| formula | symmetry | case | theory | remark | result |
|---|---|---|---|---|---|
| tausonite (SrTiO3) | - | W interstitial (W(i)), Δμi = 0 for all elements, relative to the elemental phases | HSE06 | a lower state may be missing; a hybrid suits this metal reservoir poorly; not checked against measurements | E_form at the VBM (q = +5) -7.09 eV; E_form at the VBM (q = +4) -4.30 eV; E_form at the VBM (q = +1) 4.83 eV; E_form at the VBM (q = 0) 8.12 eV |
| zinc-blende GaAs | F-43m | interstitial H, in the growth that favours it most, with chemical potentials relative to the elements of -0.71 eV for H | r2SCAN with HSE06 band edges | not checked against measurements | E_form at the VBM (q = +1) 1.46 eV; E_form at the VBM (q = -1) 3.18 eV; formation energy ΔEf with the Fermi level at the center of the bandgap 2.14 eV |
| Pb2ZrTiO6 | No. 160 | As interstitial (As(i)), best-case growth conditions for incorporation, μ_As = -0.07 eV with the elemental standard state as zero | r2SCAN with HSE06 band edges | a lower state may be missing; the guest may have taken a host atom's site; not checked against measurements | E_form at the VBM (q = -3) 12.93 eV |
| zincblende GeSi | No. 216 | Cr interstitial (Cr(i)), best-case growth conditions for incorporation, μ_Cr = -0.79 eV with the elemental standard state as zero | r2SCAN with HSE06 band edges | a lower state may be missing; not checked against measurements | E_form at the VBM (q = +1) 2.23 eV; E_form at the VBM (q = 0) 3.16 eV; E_form at the VBM (q = -1) 4.36 eV; formation energy ΔEf with the Fermi level at the center of the bandgap 2.78 eV |
| cubic Y2O3 | Ia-3 | Er on Y's site, on the 24d site with 6 O neighbours at a mean 2.28 Å, in the growth that favours it most, with chemical potentials relative to the elements of -7.94 eV for Er and -8.04 eV for Y | r2SCAN with HSE06 band edges | the guest's 4f shell is frozen; not checked against measurements | E_form at the VBM (q = 0) 0.01 eV; formation energy ΔEf with the Fermi level at the center of the bandgap 0.01 eV |
| InN | - | Co interstitial (Co(i)), Co chemical potential of -0.07 eV relative to its elemental reference | r2SCAN with HSE06 band edges | an unsure finite-size correction; a lower state may be missing; not checked against measurements | E_form at the VBM (q = +3) 0.35 eV; E_form at the VBM (q = +2) 0.41 eV; formation energy ΔEf with the Fermi level at the center of the bandgap 1.08 eV |
| hexagonal La2O3 | P-3m1 | interstitial Ru, in the growth that favours it most, with chemical potentials relative to the elements of 0 eV for Ru | r2SCAN with HSE06 band edges | a lower state may be missing; an unsure finite-size correction; not checked against measurements | E_form at the VBM (q = +6) -5.98 eV; E_form at the VBM (q = +5) -5.90 eV; E_form at the VBM (q = +4) -4.90 eV |
| YAG (Y3Al5O12) | Ia-3d | Ge on Al's site, on the 24d site with 4 O neighbours at a mean 1.77 Å, in the growth that favours it most, with chemical potentials relative to the elements of 0 eV for Ge and -4.01 eV for Al | r2SCAN with HSE06 band edges | not checked against measurements | E_form at the VBM (q = +1) -3.48 eV; E_form at the VBM (q = -1) 7.07 eV; formation energy ΔEf with the Fermi level at the center of the bandgap -0.36 eV |
| ZrO2 | Pca21 | Li on Zr's site, in the growth that favours it most, with chemical potentials relative to the elements of -2.74 eV for Li and -8.99 eV for Zr | r2SCAN with HSE06 band edges | not checked against measurements | E_form at the VBM (q = +1) 3.55 eV; E_form at the VBM (q = 0) 4.51 eV; E_form at the VBM (q = -1) 5.63 eV; E_form at the VBM (q = -2) 7.49 eV; E_form at the VBM (q = -3) 8.84 eV; formation energy ΔEf with the Fermi level at the center of the bandgap 0.59 eV |
| β-Si3N4 | - | Ti interstitial (Ti(i)), best-case growth conditions for incorporation, μ_Ti = -1.67 eV with the elemental standard state as zero | r2SCAN with HSE06 band edges | a lower state may be missing; the defect may not keep this charge in a larger cell; an unsure finite-size correction; not checked against measurements | E_form at the VBM (q = +4) -0.77 eV |
| GeSi3 | No. 115 | H substituting for Ge (H(Ge)), atomically ordered alloy, growth limit most favourable to defect formation, hydrogen and germanium chemical potentials of -0.71 and 0 eV, respectively, measured from the elements | r2SCAN with HSE06 band edges | the defect may not keep this charge in a larger cell; not checked against measurements | E_form at the VBM (q = +1) 4.31 eV; E_form at the VBM (q = -2) 6.06 eV |
| Ge | - | Ga at a substitutional site (Ga(Ge)), under the most favourable growth conditions for the dopant, Δμ_Ga = 0 eV and Δμ_Ge = 0 eV relative to the elemental phases | r2SCAN with HSE06 band edges | an unsure finite-size correction; not checked against measurements | E_form at the VBM (q = -1) 0.19 eV; formation energy ΔEf with the Fermi level at the center of the bandgap -0.19 eV |
| Cu2O | No. 224 | Zn interstitial (Zn(i)), Δμi = 0 for all elements, relative to the elemental phases | HSE06 | a lower state may be missing; the guest may have taken a host atom's site; not checked against measurements | E_form at the VBM (q = +2) 1.11 eV |
| B-Ta2O5 | C2/c | Zr on Ta's site, in the growth that favours it most, with chemical potentials relative to the elements of -9.04 eV for Zr and -8.07 eV for Ta | r2SCAN with HSE06 band edges | not checked against measurements | E_form at the VBM (q = +1) 1.45 eV; E_form at the VBM (q = -1) 3.07 eV; formation energy ΔEf with the Fermi level at the center of the bandgap 0.70 eV |
| zinc-blende BP | F-43m | interstitial Ni, in the growth that favours it most, with chemical potentials relative to the elements of -0.43 eV for Ni | r2SCAN with HSE06 band edges | a lower state may be missing; not checked against measurements | E_form at the VBM (q = 0) 3.23 eV; formation energy ΔEf with the Fermi level at the center of the bandgap 3.23 eV |
| hexagonal MoSi2 | - | H interstitial (H(i)), best-case growth conditions for incorporation, μ_H = -0.71 eV with the elemental standard state as zero | r2SCAN with HSE06 band edges + a hydrogenic model with r2SCAN's band mass | an unsure finite-size correction; not checked against measurements | E_form at the VBM (q = 0) 2.83 eV |